Simulation summary

Compound, System, Method, Remark, Result
"amorphous WO₃ slab with a surface OH density of 4.1 per nm², modeling the native oxide on tungsten", "reaction Ru(PhEt)(Et-chd) → Ru(PhEt)* + Et-chd (Ru(PhEt)(Et-chd) = (1-ethyl-1,4-cyclohexadiene)(ethylbenzene)ruthenium), simulation cell cross-section 1.46 nm²", HSE06-D3(BJ)//r²SCAN+rVV10, "r2SCAN+rVV10 missed its lab check on barriers; a lower path may exist; from a constrained structure, not a true saddle; its electronic state is in doubt; may be too low, as electrons probably enter the slab's coarsely sampled conduction band; one patch of a glass that a learned potential made", transition-state energy referenced to the reactants at infinite separation 0.09 eV
bare Ru(0001), "reaction Hf(NMe2)4 → C8H23HfN4* + H* (by C-H scission; Hf(NMe2)4 = tetrakis(dimethylamido)hafnium) at a full inhibitor layer of hexanethiol (bound by HexSH → C6H13S* + ½ H2; 5.7 per nm²), 1.57 nm² cell", optB88-vdW//r²SCAN+rVV10, "not checked against measurements; from a constrained structure, not a true saddle", "transition-state energy referenced to the reactants at infinite separation 7.09 eV; activation energy Ea referenced to the adsorbed state 7.76 eV; ΔE‡ shift of the TS level by the inhibitor (inhibited − uninhibited, best site on each) 9.81 eV"